Computed values

Formula; Symmetry; System; Functional; Remark; Result
reaction of Si(OH)(CH3)3 with H2O in water to give CH4 and Si(OH)2(CH3)2; -; 1 M undissociated species in pure water, implicit solvent only; r²SCAN-D4/SMD//B3LYP-D4; checked against only a few measurements; reaction free energy at 25 °C -109.3 kJ/mol
the transition state in the aqueous cleavage of the Hf-O bond of Hf(OH)3-OHf(OH)3 (a cluster model of HfO2) by acid hydrolysis with H3O⁺; -; "3 further explicit waters, etchant at 1 mol/L, hydrolysis; at this point: Hf-O breaks"; B3LYP-D4/C-PCM; -; "r(Hf–O_leaving) 3.114 Å; imag. freq. (abs. value) 74 1/cm"
amorphous InGaZnO4 of low density (5.53 g/cm³); -; "Ga atom (with a share of the trapped electrons; neighbours O at 1.87, 1.91, 2.09 and 2.10 Å; nearest metal Zn at 2.50 Å; 1.81 Å from the defect) at an O vacancy (charge 0; the missing O was bonded to 1 Ga and 3 Zn; nearest metals Zn at 1.7 Å, Ga at 1.8 Å, Zn at 2.2 Å, Zn at 3.3 Å and Zn at 3.5 Å)"; r²SCAN; "not checked against measurements; a learned potential made the glass; with the core hole its sign may differ"; "ΔE_B(Ga 1s, initial state) with respect to the pristine-film Ga average -0.03 eV; initial-state chemical shift of the Ga 1s XPS binding energy from the same atom's defect-free value -0.19 eV"
4H-SiC; P63mc; Be on Si's site next to interstitial H, 4H polytype, charge -1, nearly C3v symmetry, local vibrational mode: the highest of 4, mainly a stretch of C-H; RPBE at r²SCAN's lattice; rough, as the stretch pulls hard on its neighbours; harmonic frequency 3268 1/cm
C; #227; under isotropic tensile stress; r²SCAN; -; "E_strain at 12% mean linear strain 747.8 meV per atom; E_strain at 14% mean linear strain 966.9 meV per atom; E_strain at 16% mean linear strain 1199.7 meV per atom; E_strain at 18% mean linear strain 1442.7 meV per atom; E_strain at 20% mean linear strain 1692.5 meV per atom; E_strain at 22% mean linear strain 1946.0 meV per atom"
gas-phase dissociative electron attachment e⁻ + MeNH2 → NHMe + H⁻; -; parent molecule: methylamine; ωB97M-V//ωB97X-D3(BJ); not checked against measurements; thermochemical threshold at 0 K 3.42 eV
Cr-doped polar orthorhombic HfO2 (Pca2₁) with Cr on 12.5% of cation sites and charge-compensating vacancies on 3.12% of O sites; -; cell and ions relaxed to zero stress, single Hf28Cr4O62 SQS cell; PBEsol; -; "mean static relative permittivity at constant strain 22.1; static dielectric constant along the long a axis at fixed strain 20.4; ε_b at fixed strain (static) 22.8; ε_33^S (static, polar axis c) 23.1"
a 4-atom Rh cluster on β-Si3N4(10-10) with 4.5 NH2 and 4.5 NH per nm²; -; unreacted with the surface; r²SCAN+rVV10; "this method missed its lab check; may include a change of the surface itself; an atom lies within the surface; a lower flat form between the capping groups may have been missed; the flat form isn't level"; energy of the heaped or upright form less the flat-lying form -0.53 eV
thermal ALD of NiSi on Ni/Si-terminated NiSi(111) from NiCp(NO), then SiHCl3, then H2; -; doses: 10 Pa for 2 s then 100 Pa for 10 s then 100 Pa for 10 s, with 5 s purges; a mean-field microkinetic model on optB88-vdW//rev-vdW-DF2 (worse than guessing on published processes); "this model missed its lab check; the model has no sink for the precursor's carbon, so any that stays limits growth; saturation is unsure, as dense layers rebuild the surface; no growth of NiSi, with solid SiO2 favoured; that may be false, as this functional puts deposition too far uphill; not yet steady"; "net growth per cycle (GPC) of Ni at 300 °C 0.086 atoms/nm²; net growth per cycle (GPC) of Si at 300 °C 0.043 atoms/nm²"
monoclinic ZrO2, space group P21/c, doped with zinc (6.25% of cation sites) and containing 3.12% compensating oxygen vacancies; -; cell and ions relaxed to zero stress, single Zr30Zn2O62 SQS cell; PBEsol; not checked against measurements; average high-frequency dielectric constant ε_∞ 5.20
vacancy left by removing one Sc atom from the Sc/Si-terminated (001) surface of CrB-type ScSi; -; unreconstructed surface; r²SCAN; "not checked against measurements; a lower path may exist"; "jump attempt frequency along [100] in Vineyard's harmonic transition state theory 15 THz; unstable-mode frequency at the saddle point, [100] hop (magnitude) 2.6 THz"
Sr-doped polar orthorhombic HfO2 (Pca2₁) with Sr on 3.12% of cation sites and charge-compensating vacancies on 1.56% of O sites; -; σ = 0, Hf31SrO63 SQS (one configuration), homogeneous P reversal through Pbcm, O anions traversing the metal planes; r²SCAN; not checked against measurements; "energy barrier to polarisation reversal, ΔE_b 173.5 meV per formula unit; energy difference between the reversed and initial states at fixed dopant positions -0.1 meV per formula unit; ½ΔP on switching, c-axis component 67.1 μC/cm²"
free-standing 1T-HfS2 monolayer with Fe at the Hf site; -; -; HSE06; "the defect holds the carrier little better than the perfect sheet does; such values missed their lab check"; "(2+/+) CTL above the VBM -0.24 eV; (2+/+) CTL below the CBM 2.42 eV; absolute (+2/+1) transition level (vacuum level = 0) -7.30 eV"
hydroxylated monoclinic ZrO2(-111), with 4.5 bridging OH per nm²; -; "reaction O-H* + HfCl4 → O-HfCl3* + HCl at a full inhibitor layer of acetylacetone (enol) (bound by Hacac + OH* → C5H7O2* + H2O; 3.0 per nm²), 1.33 nm² cell"; HSE06-D3(BJ)//r²SCAN+rVV10; "not checked against measurements; from a constrained structure, not a true saddle"; "apparent barrier (transition state vs. separated reactants) -0.12 eV; E_a from the adsorbed state 0.37 eV; increase in TS energy caused by the inhibitor, relative to the uninhibited surface, each at its best site 2.69 eV"
H2O adsorbed on AlN(0001), with OH on three in four of the top Al atoms and H2O on the rest; -; coverage 1.00 per nm², intact; r²SCAN+rVV10; "the slab has an unscreened polarization field; the surface is metastable, as it has a lower form"; "energy cost of deforming the surface to its adsorbed geometry 2.14 eV; adsorbate preparation energy 0.17 eV; adsorbate-surface interaction energy relative to the deformed fragments -3.14 eV; nonlocal dispersion contribution to the adsorption energy -0.11 eV; change in zero-point energy upon adsorption 0.14 eV; highest-frequency harmonic mode of the adsorbate 2920 1/cm"
amorphous InGaO_x (In/Ga = 1/1); -; O atom (neighbours Ga at 1.82 Å (which has 4 O), In at 2.03 Å (6 O), In at 2.16 Å (6 O)), undefected host, quenched structure no. 4; r²SCAN ΔSCF; "not checked against measurements; a learned potential made the glass"; O 1s XPS binding energy shift vs. the mean over O atoms in the defect-free film -0.07 eV
gaseous Ru(allyl)⁻; -; singlet, anion of: (allyl)ruthenium; ωB97X-D3(BJ); "a ground state's spin is unsure; lacks the spin-orbit correction"; "shortest centre–ligand Ru–C bond distance 2.022 Å; max. central atom-ligand distance d(Ru-C) 2.073 Å"
hydroxylated monoclinic HfO2(-111) with 2.3 terminal and 2.3 bridging OH per nm², after adsorption of 3.1 HF per nm²; -; periodic surface cell, 1.31 nm² in area; HSE06//r²SCAN+rVV10; -; vacuum level offset between the modified and unmodified surfaces (modified minus unmodified), referenced to the bulk-like region of the slab 0.06 eV
a-Al2O3 on a-InGa3Zn2O8; -; "O atom (bonded to 1 Ga at 1.90 Å, 2 Zn at 1.97 Å and 1 In at 2.20 Å; 5.8 Å into the amorphous InGa3Zn2O8 from the interface) in a stack"; HSE06; one small model of the interface; O IAO charge (ground state) -1.04 e
GaN; #186; wurtzite-type, stretched along [0001] with transverse and shear stresses relaxed to zero; r²SCAN; -; "min. Ga-N distance at max. stress (neighbors defined at zero strain) 1.96 Å; max. Ga-N interatomic distance at max. stress (zero-strain neighbor list) 2.22 Å"
ordered Ga0.125Al0.875N; #8; Cl_i, ordered phase of the alloy; r²SCAN with HSE06 band edges; "a lower state may be missing; the host's gap may be too narrow"; "(+/-) CTL above the VBM 3.29 eV; (+/-) CTL below the CBM 1.93 eV"
the gas-phase reaction HfCpCl3 + SiH3OH → Hf(OSiH3)Cl3 + CpH; -; "second reactant: a molecular model of a lone silanol, in its smallest model; surface modeled: silica"; ωB97M-V//ωB97X-D3(BJ); not checked against measurements; "heat of reaction ΔH at 298 K 6.4 kJ/mol; ΔG of reaction at 100 °C and 1 bar -0.1 kJ/mol; ΔG of reaction at 200 °C and 1 bar -0.9 kJ/mol; ΔG of reaction at 300 °C and 1 bar -1.6 kJ/mol; ΔG of reaction at 400 °C and 1 bar -2.0 kJ/mol"
aqueous conversion of [In(C4H5O6)(H2O)5]²⁺ (octahedral, singlet, ligand bound by 1 carboxyl O, protonated at alcohol O ×2 and carboxyl O) to [In(C4H5O6)(H2O)6]²⁺ (capped trigonal prismatic, singlet, ligand bound by 1 carboxyl O, protonated at alcohol O ×2 and carboxyl O); -; "balanced by liquid water; ligand, in any protonation state: L-tartrate"; LC-ωPBE-D3(BJ)/SMD//B3LYP-D4 with no outer waters; not checked against measurements; change in standard Gibbs free energy at 25 °C 19.5 kJ/mol
Rh; #225; freestanding 3.08 nm thick membrane with (111) surface orientation, made, 14-atomic-layer film with current flowing along [10-1] at 300 K; PBEsol + non-self-consistent spin-orbit coupling on rescaled r²SCAN geometries; "not checked against measurements; functionals differ widely on its moments"; "ballistic conductance per unit width 72.6 G₀/nm; Sharvin conductance per unit area 1.84 ×10¹⁵ S/m²; bulk-normalized ballistic conductance per area 0.806; electrical conductivity normalized to the bulk value for the same constant relaxation time 0.659"